{"compound": "Cs2Na2PoTe", "space_group": "Imma", "method": "PET-MAD-S 1.6 (machine-learned potential)", "heat of formation [eV per atom]": -1.19}
{"compound": "Sr2AuSb", "space_group": "Fm-3m", "method": "PET-OMat-S (machine-learned potential)", "heat of formation [eV per atom]": -0.94}
{"compound": "AlZn2Rh", "space_group": "I-4m2", "method": "r2SCAN+SOC", "heat of formation [eV per atom]": -0.49}
{"compound": "V3Co4Zn", "space_group": "R-3m", "method": "DFT (r2SCAN)", "heat of formation [eV per atom]": -0.15}